Simulation summary

Calculations on GaIn2P3 (Imm2, orthorhombic) (+2.25% shear strain between [010] and [100]) with DFT (PBE) yield a computed lowest direct bandgap of 0.922 eV.

Calculations on SeO2 (selenious anhydride) (Pmc21, orthorhombic) (+1% biaxial strain in the (001) plane) with HSE06@PBE (remark: doubtful: the step to a band edge, which was taken from another method's bands, may not hold here) yield a computed lowest direct bandgap of 5.172 eV.

With r2SCAN meta-GGA, we obtain for Rh2O3 (dirhodium trioxide) (R-3c, rhombohedral) (at 1.5 GPa) a computed lowest direct bandgap of 1.203 eV. Experiment gives Rh2O3 (III, Pbca) at ambient pressure a band gap of 1.2 eV.

Calculations on Bi2O2Te (bismuth oxytelluride) (R3m, rhombohedral) with DFT (PBE) yield a computed lowest direct bandgap of 0.480 eV.